Simulation summary

ZnCdCl4 (C2/m) was studied in PBE+D3(BJ), where its lowest zone-center optical phonon frequency (negative if imaginary) equals 55.89 1/cm. The (110) facet of FeMnVTi (P4mm) (4.1-Å-thick slab) was studied in GGA-PBEsol (remark: doubtful), where its surface energy equals 2.9 J/m².